{"compound": "Si2BP", "space_group": "I-42d", "method": "r2SCAN's bands fitted to HSE06's (with spin-orbit coupling)", "band gap used in the calculation (HSE06 with spin-orbit coupling) [eV]": 0.92}
{"compound": "SrPrCuGaO5", "space_group": "Cc", "method": "HSE06", "remark": "4f levels left out", "calculated E_gap [eV]": 3.07}
{"compound": "Ba2HfS4", "space_group": "I4/mmm", "system": "(001) surface", "method": "r2SCAN+rVV10", "IP [eV]": 4.72}
{"compound": "Li2SnSiS4", "space_group": "I-42m", "method": "r²SCAN", "ε∞ (r2SCAN)": 7.47}
{"compound": "Sc₂CI₂", "space_group": "R3̄m", "system": "carriers: electrons, level: amset-hse06, length: 12, thickness: 3, oxide: 0.7, gates: 2, supply: 0.6, off: -8, mobility: 40", "method": "a transistor's simulation (drift-diffusion, with an input set by hand)", "remark": "with a chosen input; with a gap too narrow to bar tunnelling", "on-state current of the n-type transistor [μA/μm]": 376, "inverse subthreshold slope of the n-channel FET [mV per decade]": 77, "NMOS DIBL [mV/V]": 102}
{"compound": "Ba₄SrO₅", "space_group": "R3̄m", "system": "bands: hse06, direction: fastest, kelvin: 600, field: 100, length: 50", "method": "ensemble Monte Carlo (on r2SCAN's valleys corrected by HSE06)", "remark": "still rising where the simulation ends", "maximum of the electron velocity–field curve at 600 K [10⁷ cm/s]": 0.902}
{"compound": "ScV₂O₆", "space_group": "Cm", "method": "HSE06", "remark": "without scattering by spins", "aa component of the lattice thermal conductivity tensor at 300 K (phonon Boltzmann equation, DFT-HSE06) [W/m-K]": 2.42, "phononic thermal conductivity κph parallel to the crystallographic b axis at 300 K from the BTE at the HSE06 level [W/m-K]": 3.06, "c-axis κl at T = 300 K obtained by solving the BTE at the HSE06 level [W/m-K]": 3.14, "HSE06-BTE average κ_lat at 300 K with no isotope scattering [W/m-K]": 2.79, "BTE-calculated κ_latt in the direction of easiest heat flow at 300 K (DFT-HSE06) [W/m-K]": 3.55}
{"compound": "RbNa2P", "space_group": "Pmmn", "method": "r2SCAN+rVV10", "formation energy [eV atom⁻¹]": -0.41}